First-principles data

formula, space group, case, lab value, theory, incompressibility [GPa]
rock salt BaS, Fm-3m, -, bulk modulus = 55.6 GPa, PBE, 42
tetragonal LiBO2, -, -0.75% biaxial strain in the (001) plane, -, PBEsol, 171